Computed values

Crystal & Space group & Case & observed & Functional & Remark & Average electron effective mass [mₑ] \\
\hline
2H-GaP & - & - & GaP (F-43m): electron mass = 0.25 m_e (n-type, cyclotron mass, B along [100], pulsed-field cyclotron resonance) & DFT-HSE06 & - & 0.19 \\
Al5Sb3As2 & C2 & - & - & TASK & doubtful & 0.33 \\
C$_6$H$_4$BBrO$_2$ & C2/c & - & - & DFT-r2SCAN & doubtful & 1.80 \\
Zn$_7$PbO$_8$ & P3m1 & +4.5% biaxial (0001) strain at constant perpendicular cell length & - & DFT-PBEsol & - & 0.53 \\
Mg$_3$STe$_2$ & P3m1 & - & - & DFT-r2SCAN & - & 0.28 \\
BaLi$_2$SiO$_4$ & I$\bar{4}$2m & under biaxial strain of +2% in the (100) plane & - & r²SCAN+rVV10 & - & 0.53 \\
CsNa2PO4 & I-42m & - & - & DFT-PBEsol & - & 0.44 \\
RbKCu4Cl4I2 & Pm & +3% biaxial strain in the (100) plane & - & optB88-vdW & - & 0.37 \\
Cu$_2$MgSiS$_4$ & I$\bar{4}$2m & - & - & DFT-PBEsol & - & 0.23 \\
skippenite (Bi$_2$Se$_2$Te) & R$\bar{3}$m & +3.6% strain along the [0001] axis, no transverse cell relaxation & - & DFT (LDA) & - & 0.13 \\
CuCN & P6mm & -1.2% biaxial strain in the (11-20) plane & - & DFT-PBEsol & doubtful & 0.28 \\
CuCs$_2$BrCl$_6$ & I4/mmm & - & - & DFT (LDA) & - & 0.43 \\
Bi4SSeTe4 & No. 12 & 100% unlike-species pairs, C2/m ordering & - & r²SCAN+D3(BJ) & - & 0.20 \\
CdPb$_5$SeTe$_5$ & P3m1 & - & - & SCAN+rVV10 & - & 0.14 \\
C$_4$H$_6$N$_2$Te$_2$Ge & Pmmn & - & - & DFT-r2SCAN & - & 1.17 \\
CaTeF$_6$ & C2/m & - & - & DFT-PBEsol & doubtful & 1.20 \\
NiAs-type BeSe & - & under an applied pressure of 8 GPa & - & GLLB-SC & - & 0.40 \\
Ba5BiSbO2 & Cm & - & - & DFT-r2SCAN & - & 0.81 \\
As2SSe2 & C2/m & at 2 GPa & - & HSE06+D3(BJ) & - & 0.15 \\
PtN$_2$ & Pa$\bar{3}$ & under biaxial strain of -0.8% in the (001) plane & - & r²SCAN+D3(BJ)+SOC & - & 0.46 \\
Sn$_2$Cd$_2$SiO$_8$ & C2/m & under an applied pressure of 5 GPa & - & DFT-r2SCAN & - & 0.25 \\
AgNCO & Cmcm & under an applied pressure of 8 GPa & - & r²SCAN+D3(BJ) & - & 0.54 \\
C$_4$H$_{12}$Si & Pnma & under an applied pressure of 2 GPa & - & rVV10 & - & 0.57 \\
YCuS2 & R-3m & - & - & revTPSS & - & 0.65 \\